[r2SCAN] trigonal barium silicide in P-3m1, no. 164, (11-20) in-plane biaxial strain of -2.25%, no out-of-plane cell relaxation: electronic density of states near the Fermi level (within about 0.2 eV) = 0.318 states/eV per atom, mean Fermi speed = 5.788 10⁵ m/s, ħω_p (directional average) = 3.841 eV, E_strain = 10.93 meV atom⁻¹, mean in-plane normal stress in the tension-positive convention = -3.155 GPa
[MS-PBEl] HfVInC in P-3m1 (remark: doubtful: it includes the strain energy of another functional's geometry): enthalpy of formation = -0.53 eV per atom
[PET-OMat-S (machine-learned potential)] CsCl-type cobalt monosilicide, +6.75% [001]/[110] shear strain: E_strain = 12.75 meV atom⁻¹, τ = 5.781 GPa
[r2SCAN] AgCNS in R3m: lowest Γ-point phonon frequency excluding acoustic modes (imaginary reported as negative) = 51.35 cm^-1, mean electronic dielectric constant ε_∞ = 3.359, polarization-averaged long-wavelength refractive index = 1.833, birefringence Δn (n_e − n_o) = 0.274
[PET-OMat-S (machine-learned potential)] Li4Cl3Br in Pm-3m, no. 221, (001) plane strained biaxially by -1.2% (remark: without LO-TO splitting): highest Γ-point phonon frequency = 300 cm^-1
[PET-OMat-S (machine-learned potential)] AgCuHgGeS4 in I-4, no. 82: bulk modulus B = 61 GPa
[PET-OMat-S (machine-learned potential)] Sc4TiVPd6 in C2/m: atomic volume = 17.4 Å3/atom
[PBEsol] Ba2SrMgO in P4/mmm, no. 123: atomic volume = 31.9 Å3/atom
[r2SCAN] Cs2AgRhCl6 in P-3m1, no. 164, (10-10) plane strained biaxially by -2%: E_strain = 2.012 meV atom⁻¹, mean in-plane normal stress in the tension-positive convention = -0.575 GPa
[r2SCAN] Hf2TaNbGe2 in P-4m2: bulk resistivity at room temperature = 17.1 uOhm cm
[HSE06] Ti4Fe in I4/m, no. 87 (remark: without LO-TO splitting): highest Γ-point phonon frequency = 309 cm^-1
[PET-MAD-S 1.6 (machine-learned potential)] Pb5SnS6 in P-3m1, no. 164: enthalpy of formation = -0.66 eV per atom
[SCAN] Li3VO4 (trilithium vanadate) in C2/m, no. 12 (remark: doubtful: it includes the strain energy of another functional's geometry): enthalpy of formation = -2.45 eV per atom
[HSE06] Rb2InBiBr4Cl2 in P1, no. 1: nearest-neighbor distance averaged over Br atoms = 2.874 Å
[PBEsol] Ba3Mg2CdO6 in C2, no. 5 (remark: doubtful): hole eff. mass (directional harmonic avg.) = 4.435 m₀
[MACE-MPA-0 (machine-learned potential)] CaCoAlSi2 in I-4m2, no. 119: G_H = 60.94 GPa, Hill-averaged Young's modulus = 154.3 GPa, C11 = 165.6 GPa, C12 = 62.10 GPa, C13 = 83.53 GPa, C33 = 215.4 GPa
[M06-SX] InAl4N2As3 in I-4m2, no. 119: calculated band gap E_g = 0.00 eV
[HSE06] ZnGeP2 (zinc germanium diphosphide) in I-42d, no. 122, lattice parameters set to ZnGeAs2 values: calculated smallest valence-to-conduction band gap at the same k-point = 1.389 eV [lab value: unstrained ZnGeP2 (chalcopyrite, I-42d): smallest direct gap = 2.37 eV (300 K, A transition, pseudodirect material)]
[MACE-MPA-0 (machine-learned potential)] Cs2K3ClI4 in Immm, no. 71: enthalpy of formation = -1.71 eV per atom
[PBEsol] CaRu2O6 in P-31m: lowest Γ-point phonon frequency excluding acoustic modes (imaginary reported as negative) = 147.7 cm^-1
[HISS] Ga3As2Sb in P63mc, no. 186: calculated band gap E_g = 0.59 eV
[PBEsol] Zr2AlSiGe in Imm2, no. 44 (remark: without LO-TO splitting): highest Γ-point phonon frequency = 415 cm^-1
[LDA] Sn3Ge3Pb2 in R3m, no. 160: electronic density of states near the Fermi level (within about 0.2 eV) = 0.144 states/eV per atom
[r2SCAN] Cu2GeS3 (copper germanium sulphide) in Imm2, no. 44, +1.2% uniaxial deformation along [001]: atomic volume = 18.4 Å3/atom